When LiRhInAl [F-43m, cubic] is calculated with r2SCAN meta-GGA, the volume is 15.2 Å³/atom.
We ran r2SCAN meta-GGA on zinc sulfide (ZnS) [P42/mnm, tetragonal] and found that its mean electron effective mass is 0.21 m_e. When ZnS (hexagonal (C6v)) is measured, the electron mass is 0.28 m_e (single crystal).
When Bi2CdZrO6 [R3, rhombohedral] is calculated with HSE06 hybrid DFT, the theoretical least direct gap is 4.44 eV, the density is 7.91 g/cm³ and the energy above competing phases is 52 meV/atom.
When Ba2ThMn2As4 [R-3m, rhombohedral] is calculated with HSE06 hybrid DFT, the theoretical band gap is 0.56 eV.
When L21 Co2FeIn is calculated with r2SCAN meta-GGA, the formation energy is 0.04 eV/atom.
We ran HSE06 hybrid DFT on Cs2OsO4 [I-42d, tetragonal] and found that its theoretical least direct gap is 2.21 eV.
When BaSr2Sb2 [P-3m1, trigonal] is calculated with a calculation of masses (PBEsol's bands fitted to HSE06's, with spin-orbit coupling), the assured complexity factor of the holes in HSE06 is 1.7 and the assured density-of-states mass of the holes in HSE06 is 1.02 mₑ.
When Rb2LiGaF6 [Fm-3m, cubic] is calculated with HSE06 hybrid DFT, the theoretical band gap is 8.85 eV.
We ran r2SCAN meta-GGA on MgNi3Be2 [P4/mmm, tetragonal] and found that its lowest plasma frequency of any direction is 5.91 eV, its highest plasma frequency of any direction is 6.59 eV, its root-mean-square Fermi velocity is 7.73 10⁵ m/s, its resistivity times mean free path is 10.5 10⁻¹⁶ Ω m², its resistivity times mean free path, along the best axis is 8.6 10⁻¹⁶ Ω m² and its resistivity times mean free path, along the worst axis is 11.8 10⁻¹⁶ Ω m².
When BaCa3Te4 [P63/mmc, hexagonal] is calculated with HSE06 hybrid DFT, the theoretical least direct gap is 3.06 eV.
When 2H-LiNbS2 is calculated with HSE06 hybrid DFT, the theoretical band gap is 1.15 eV.
When Ba4LaSbTe4 [I4/mmm, tetragonal] is calculated with HSE06 hybrid DFT, the theoretical band gap is 0.71 eV.